We ran LDA on a rutile TiO<sub>2</sub> supercell (8 formula units) with 1 P substituting for Ti and 1 N for O (most stable of the configurations considered, sp. gr. P1, a ≤ b (ideal rutile axes), single domain at 0 K, cell fixed at its stress-free shape and volume) (remark: the same calculation in r2SCAN+rVV10 missed its lab check; the cell is polar, so this may be a frozen ferroelectric's response; undoped rutile TiO2 comes out much too soft) and found that its orientationally averaged static dielectric constant is 64.9, its zero-frequency relative permittivity along a is 50.8, its static permittivity in the b direction is 73.0 and its static dielectric tensor component ε<sub>cc</sub> is 70.9.
When tetragonal (P42/nmc) HfO2 with Y on 12.5% of the cation sites and compensating vacancies on 3.12% of the O sites, with the dopants filling adjacent cation planes in turn, normal to the polar phase's a axis (no applied stress or strain, modeled with a Hf<sub>28</sub>Y<sub>4</sub>O<sub>62</sub> cell) is calculated with GGA-PBEsol (remark: the same calculation in r2SCAN+rVV10 missed its lab check; the tetragonal cell is distorted, and is tetragonal only on average), the ⟨ε^S⟩, static relative permittivity is 30.6, the smallest principal component of the clamped static dielectric tensor is 23.1, the intermediate principal value of the clamped static dielectric tensor is 30.0 and the largest principal static relative permittivity ε^S is 38.7.
When tetragonal (P42/nmc) Hf0.5Zr0.5O2 with Al on 6.25% of the cation sites, Ge on 3.12% of the cation sites and compensating vacancies on 1.56% of the O sites (stress-free, one quasi-random Zr15Hf14Al2GeO63 cell) is calculated with r2SCAN+rVV10 (remark: this method missed its lab check; the tetragonal cell is distorted, and is tetragonal only on average), the ⟨ε^S⟩, static relative permittivity is 28.2, the smallest principal component of the clamped static dielectric tensor is 19.7, the intermediate principal value of the clamped static dielectric tensor is 31.9 and the largest principal static relative permittivity ε^S is 33.0.
When a (110) superlattice of rutile TiO2 and SiO2 (2 and 1 cation planes in turn, stress-free, space group Cmmm, the ideal rutile cell's axes a ≤ b, single domain at 0 K and fixed strain) is calculated with GGA-PBEsol (remark: the same calculation in r2SCAN+rVV10 missed its lab check; functionals give different space groups; undoped rutile TiO2 comes out much too soft), the orientationally averaged static dielectric constant is 530, the zero-frequency relative permittivity along the layer normal is 36.5, the zero-frequency relative permittivity along a is 99.8, the static permittivity in the b direction is 99.8 and the static dielectric tensor component ε<sub>cc</sub> is 1400.
When tetragonal (P42/nmc) HfO2 with Ca on 3.12% of the cation sites and compensating vacancies on 1.56% of the O sites (clamped to the polar phase's (111) plane at -1% biaxial strain, in its own lowest orientation, one quasi-random Hf31CaO63 cell) is calculated with GGA-PBEsol (remark: the same calculation in r2SCAN+rVV10 missed its lab check; the tetragonal cell is distorted, and is tetragonal only on average), the ⟨ε^S⟩, static relative permittivity is 32.3, the out-of-plane static permittivity at fixed strain, fourfold axis about 55° from the film normal is 36.8, the smallest principal component of the clamped static dielectric tensor is 22.7, the intermediate principal value of the clamped static dielectric tensor is 32.3 and the largest principal static relative permittivity ε^S is 41.9.
When ZrO<sub>2</sub> in the polar orthorhombic Pca2_1 structure doped with Si at 3.12% of cation sites and containing uncompensated O vacancies at 3.12% of O sites (fully relaxed, single Zr<sub>31</sub>SiO<sub>62</sub> SQS) is calculated with r²SCAN (remark: not checked against measurements), the ⟨ε^S⟩, static relative permittivity is 26.7, the ε<sub>∞</sub> (mean) is 5.48, the static k value along the long a-axis at fixed strain is 22.1, the b-axis static k value at fixed strain is 29.2 and the ε<sub>cc</sub>(0) at fixed strain, c being the polar axis is 28.9.
When monoclinic (P21/c) Hf0.5Zr0.5O2 with Sc on 6.25% of the cation sites and compensating vacancies on 1.56% of the O sites (clamped to the polar phase's (111) plane at -1% biaxial strain, in its own lowest orientation, one quasi-random Hf15Zr15Sc2O63 cell) is calculated with r²SCAN (remark: not checked against measurements; the monoclinic phase is strongly distorted), the ⟨ε^S⟩, static relative permittivity is 22.9, the clamped out-of-plane static permittivity, long axis ≈55° and twofold axis ≈55° from the film normal, normal within its acute angle is 22.0, the ε<sub>∞</sub> (mean) is 4.66, the smallest principal component of the clamped static dielectric tensor is 16.3, the intermediate principal value of the clamped static dielectric tensor is 22.3 and the largest principal static relative permittivity ε^S is 30.1.
We ran r2SCAN+rVV10 with PBEsol's Born charges and ε∞ on a perovskite SrTiO<sub>3</sub> supercell of 8 formula units with 2 Ti replaced by Al and 1 O removed (lowest arrangement found, stress-free, space group Amm2, pseudocubic axes a ≤ b ≤ c, single domain at 0 K and fixed strain) (remark: this method missed its lab check; functionals disagree over twofold along one direction; its symmetry isn't settled; omits the quantum motion that keeps real SrTiO3 non-polar) and found that its orientationally averaged static dielectric constant is 197, its lower bound on the static permittivity along a is 83, its lower bound on the static permittivity along b is 83 and its static dielectric tensor component ε<sub>cc</sub> is 385.
When tetragonal (P42/nmc) HfO2 with Pb on 6.25% of the cation sites and compensating vacancies on 3.12% of the O sites (stress-free, one quasi-random Hf30Pb2O62 cell) is calculated with r²SCAN (remark: the same calculation in r2SCAN+rVV10 missed its lab check; the tetragonal cell is distorted, and is tetragonal only on average), the ⟨ε^S⟩, static relative permittivity is 29.0, the smallest principal component of the clamped static dielectric tensor is 24.8, the intermediate principal value of the clamped static dielectric tensor is 29.2 and the largest principal static relative permittivity ε^S is 33.0.
We ran r2SCAN+rVV10 on Pca2₁ ZrO<sub>2</sub> with Gd on 3.12% and Ta on 3.12% of the cation sites (fully relaxed, single Zr<sub>30</sub>GdTaO<sub>64</sub> SQS) and found that its ⟨ε^S⟩, static relative permittivity is 25.3, its static k value along the long a-axis at fixed strain is 21.6, its b-axis static k value at fixed strain is 27.3 and its ε<sub>cc</sub>(0) at fixed strain, c being the polar axis is 27.1.
When perovskite (SrTiO<sub>3</sub>)_8 containing 5 substitutional Zr at Ti positions (single quasirandom supercell, lattice fixed at its zero-stress parameters, P1 symmetry, a ≤ b ≤ c in pseudocubic notation, single-domain state at 0 K) is calculated with LDA (remark: the same calculation in r2SCAN+rVV10 missed its lab check; the cell is polar, so this may be a frozen ferroelectric's response; omits the quantum motion that keeps real SrTiO3 non-polar), the orientationally averaged static dielectric constant is 53.2, the zero-frequency relative permittivity along a is 48.4, the static permittivity in the b direction is 50.8 and the static dielectric tensor component ε<sub>cc</sub> is 60.4.
When tetragonal P42/nmc HfO<sub>2</sub> with Cd substituting 3.12% of the cation sites and charge-compensating vacancies on 1.56% of the O sites (fully relaxed, single Hf<sub>31</sub>CdO<sub>63</sub> SQS) is calculated with GGA-PBEsol (remark: the same calculation in r2SCAN+rVV10 missed its lab check; the tetragonal cell is distorted, and is tetragonal only on average; the cell is held, and may deform if free; linear only in small fields; functionals disagree widely; the atoms moved further after the cell was relaxed, which leaves some stress), the ⟨ε^S⟩, static relative permittivity is 79.2, the smallest principal component of the clamped static dielectric tensor is 20.9, the intermediate principal value of the clamped static dielectric tensor is 80.4 and the largest principal static relative permittivity ε^S is 136.2.